Computed values

orthorhombic Ga3LaO7Sr (Cmm2, No. 35)
functional: r2SCAN shifted to the HSE06 gap
refractive index in the long-wavelength limit: 1.80
clamped-ion dielectric permittivity ε(∞): 3.25
refractive index n (λ = 589 nm): 1.83
Δn (long-wavelength limit): 0.042
birefringence at 589 nm: 0.044
νd: 43
experiment: Ga3LaO7Sr (melilite, P-421m): refractive index 1.82 (single crystal, at 633 nm, Pr-doped)

tetragonal CrTi2 (I4/mmm, No. 139)
functional: r2SCAN
3d-projected electron count per Ti site in the occupied bands: 2.9
normalized first moment of the occupied Ti 3d projected density of states about EF: -1.35 eV
3d-projected electron count per Cr site in the occupied bands: 4.9
normalized first moment of the occupied Cr 3d projected density of states about EF: -2.44 eV

trigonal ILuTe (P3m1, No. 156)
functional: r2SCAN+rVV10 shifted to the HSE06 gap
ordinary-ray index of refraction at a wavelength of 589 nm: 2.75
RI at 589 nm (along c): 2.50

monoclinic Cl8Li2MnNp (P2/m, No. 10)
functional: r2SCAN+U
Mn NQCC (absolute value): 39.8 MHz
frequency of the uppermost Mn NQR line: 11.9 MHz

orthorhombic Fe4Hf3P4 (Immm, No. 71)
functional: r2SCAN
mean atomic volume: 14 Å³/atom

cubic Ag3InTe4Ti (P-43m, No. 215)
functional: r2SCAN+rVV10
4d-projected electron count per Ag site in the occupied bands: 9.9
mean energy of the filled silver 4d states measured from the valence band edge: -3.96 eV
5s-projected electron count per In site in the occupied bands: 1.8
mean energy of the filled indium 5s states measured from the valence band edge: -3.33 eV
5p-projected electron count per In site in the occupied bands: 1.2
3d-projected electron count per Ti site in the occupied bands: 2.9

tetragonal GeLaMg2 (P4/mmm, No. 123)
functional: r2SCAN
bulk modulus B: 49 GPa

orthorhombic LuNiSi2 (Cmcm, No. 63)
functional: r2SCAN
ε2^inter(0.5 eV): 45
ε2^inter(0.75 eV): 28
ε2^inter(1 eV): 18
ε2^inter(1.25 eV): 16
ε2^inter(1.5 eV): 16
ε2^inter(2 eV): 16

rhombohedral CrInSe2 (R3m, No. 160)
functional: r2SCAN
ε2^inter(0.5 eV): 1.1
ε2^inter(0.75 eV): 3.8
ε2^inter(1 eV): 5.7
ε2^inter(1.25 eV): 10
ε2^inter(1.5 eV): 12
ε2^inter(2 eV): 12

tetragonal Ag2AuCu (P4/nmm, No. 129)
functional: r2SCAN
ωp: 7.69 eV
√⟨v_F²⟩: 11.7 ×10⁵ m/s
ρ0λ product: 10.1 ×10⁻¹⁶ Ω m²
minimum unscreened plasma frequency: 7.02 eV
highest plasma frequency ωp in any direction: 8.01 eV
figure of merit ρλ along the optimal transport axis: 9.49 ×10⁻¹⁶ Ω m²

rhombohedral O3PtZn (R-3, No. 148)
functional: r2SCAN
Bader volume averaged over Zn sites: 9.3 Å3
Bader volume averaged over Pt sites: 12.4 Å3
Bader volume averaged over O sites: 10.8 Å3

monoclinic AgCu2Mg8 (C2/m, No. 12)
functional: r2SCAN
3d-projected electron count per Cu site in the occupied bands: 9.9
normalized first moment of the occupied Cu 3d projected density of states about EF: -3.29 eV
4d-projected electron count per Ag site in the occupied bands: 9.9
normalized first moment of the occupied Ag 4d projected density of states about EF: -5.35 eV

UFeGeN (P4/nmm)
functional: r2SCAN
ε2^inter(0.5 eV): 34
ε2^inter(0.75 eV): 36
ε2^inter(1 eV): 29
ε2^inter(1.25 eV): 25
ε2^inter(1.5 eV): 18
ε2^inter(2 eV): 15

tetragonal Si2W2Y (I4/mmm, No. 139)
functional: r2SCAN
ωp: 4.36 eV
√⟨v_F²⟩: 4.38 ×10⁵ m/s
ρ0λ product: 12.3 ×10⁻¹⁶ Ω m²
minimum unscreened plasma frequency: 4.21 eV
highest plasma frequency ωp in any direction: 4.44 eV
figure of merit ρλ along the optimal transport axis: 11.3 ×10⁻¹⁶ Ω m²

AgVBr6 (R-3)
functional: r2SCAN+rVV10
m*_DOS (electrons): 2.2 m_e
effective conduction band density of states (300 K): 8.1e+19 cm^-3
energy separation to the next conduction band: 0.12 eV
effective mass of a hole (m*h): 1.5 m_e
mdh*: 5.1 m_e
valence band effective density of states Nv at room temperature: 2.9e+20 cm^-3

monoclinic Na2NpS6Ti2 (C2/m, No. 12)
functional: r2SCAN
neptunium site moment: 3.19 μB
titanium site moment: 0.64 μB

tetragonal GaNaO4Zn2 (I-42m, No. 121)
functional: r2SCAN
electron effective mass m*: 0.28 m_e

orthorhombic Mo2O8P (P2_12_12_1, No. 19)
functional: r2SCAN+U
mean atoms-in-molecules (AIM) charge on Mo: 2.90 e
mean atoms-in-molecules (AIM) charge on P: 3.92 e
mean atoms-in-molecules (AIM) charge on O: -1.21 e

Y2Cu3Al9 (C2/c)
functional: r2SCAN
mean atoms-in-molecules (AIM) charge on Y: 1.38 e
mean atoms-in-molecules (AIM) charge on Cu: -1.81 e
mean atoms-in-molecules (AIM) charge on Al: 0.30 e

trigonal AgBr6NaPu (P-31c, No. 163)
functional: r2SCAN+U
E above hull: 17 meV per atom
density: 5.05 g/cm^3

trigonal O6PtSbZn (P-31c, No. 163)
functional: r2SCAN
total magnetic moment per atom: 0.1 μ_B/atom

La6FeBi2 (P-62m)
functional: r2SCAN+rVV10
modulus of the Fe atomic spin moment with SO coupling: 2.80 μB

Sc2PdAl3 (R-3m)
functional: r2SCAN
shear modulus G: 71.2 GPa
E: 176 GPa
Poisson's ratio σ: 0.23
density: 4.40 g/cm^3
bulk modulus −V(∂P/∂V): 110 GPa
elastic anisotropy (universal index): 0.03

UHSeS (R3m)
functional: r2SCAN+rVV10
uranium site moment: 0.95 μB
selenium site moment: -0.11 μB
sulfur site moment: -0.08 μB

orthorhombic Sb2Sr2Zn (Cmc2_1, No. 36)
functional: r2SCAN+rVV10
m*_DOS (electrons): 0.44 m_e
effective conduction band density of states (300 K): 7.4e+18 cm^-3
energy separation to the next conduction band: 0.89 eV
effective mass of a hole (m*h): 0.39 m_e
mdh*: 0.46 m_e
valence band effective density of states Nv at room temperature: 7.7e+18 cm^-3

tetragonal Ga3MnRh2 (P4/mmm, No. 123)
functional: r2SCAN
E_form: -0.5 eV/atom

FePt9Zn2 (P4/mmm)
functional: r2SCAN
DOS at EF with SOC: 0.79 per eV per atom
cohesive energy including spin-orbit coupling: 4.82 eV/atom

tetragonal LaSeSn (I4/mmm, No. 139)
functional: r2SCAN+rVV10
E_form: -1.6 eV/atom

Hf4Ru5In (P4/mmm)
functional: r2SCAN
Bader volume averaged over Hf sites: 12.7 Å3
Bader volume averaged over Ru sites: 20.3 Å3
Bader volume averaged over In sites: 15.7 Å3

Ba2InBi2 (P4/mbm)
functional: r2SCAN+rVV10
E_form: -0.8 eV/atom

triclinic ordered CuGa0.75Al0.25Se2 (P1, No. 1)
functional: HSE06
bandgap calculated with spin–orbit coupling (SOC): 1.53 eV

monoclinic Ga2Ge4Sr3 (C2/m, No. 12)
functional: r2SCAN
ε2^inter(3 eV): 23
ε2^inter(5 eV): 6.8